DFT results

monoclinic ordered Sn0.25Si0.75C (space group #8) by PET-MAD-S 1.6 (machine-learned potential) => Debye temperature ΘD from the average sound velocity 558.4 K
orthorhombic RuC2 (space group #59), (100) facet, 3.8 Å film by r2SCAN => vacuum work function 4.8 eV